First-principles data

Calculations on Bi replacing Si in low quartz (SiO2) (charge 0, spin 1/2, about C1 symmetry, nucleus: O with 1 Si at 1.62 Å and 1 Bi at 2.07 Å, 3.94 Å from the atom with the most spin) with HSE yield a principal ¹⁷O hyperfine value (smallest in size) of -42.2 MHz, a principal ¹⁷O hyperfine value (middle in size) of -42.6 MHz, a principal ¹⁷O hyperfine value (largest in size) of -171 MHz and a core-polarization part of the isotropic ¹⁷O hyperfine coupling of 35.5 MHz.